Computed values

compound, space group, case, theory, remark, result
HF attack on a Hf(OH)₃-OHf(OH)₃ cluster representing HfO₂ with Hf–O bond rupture in aqueous medium, -, "1 further explicit water, etchant at 1 mol/L, a path on which the metal first binds the new group", ωB97M-V/SMD//B3LYP-D4, "this method missed its lab check; includes the metal's uptake of water; the metal may hold too few waters; forms with a further bridge, which can be much lower, were left out", "reactant complex (RC) electronic energy relative to infinitely separated reactants -76.1 kJ mol⁻¹; E_elec rel. to isolated reactants (TS1, Hf-F formation/H transfer) -71.5 kJ mol⁻¹; electronic energy of intermediate I1 (bond retained, non-aqua ligand newly attached to the metal) measured from the separated-reactant limit -153.9 kJ mol⁻¹; second-step (H transfer) transition-state electronic energy relative to the reactants at infinite separation -82.0 kJ mol⁻¹; ΔEel of INT2 vs. separated reactants (scissile bond intact, new non-aqua ligand on the metal) -149.3 kJ mol⁻¹; third-step (Hf–O bond scission) transition-state electronic energy relative to the reactants at infinite separation -87.1 kJ mol⁻¹"
HfO2, Pca21, "C on O's site next to Y on Hf's site, charge 0, spin 1/2, on the O site with 4 Hf at a mean 2.18 Å, about C1 symmetry, nucleus: Y with 7 O at 2.16 to 3.00 Å and 1 C at 2.59 Å, part of the defect, 2.59 Å from the atom with the most spin", HSE, the electron may be partly the host's own; the isotropic part lacks core polarization, smallest-magnitude principal value of the ⁸⁹Y hyperfine tensor -7.67 MHz; ⁸⁹Y HFC principal value (middle in magnitude) -7.86 MHz; largest-magnitude principal value of the ⁸⁹Y hyperfine tensor -16.4 MHz